According to MGGAC, K3NiO2 (P42/mnm) has a magnetization M of 0.2 μ_B/atom. At the r2SCAN meta-GGA level, MnGaNO (Pca21) (remark: not the ground state) shows a magnetization M of 1.2 μ_B/atom.